Calculated properties

When EuRhAl4SiGe in I4/mmm is calculated with r2SCAN (remark: doubtful: it includes the strain energy of another functional's geometry), the mixing energy relative to EuRhAl4Si2 and EuRhAl4Ge2 in the P4/mmm structure is 1.381 meV atom⁻¹.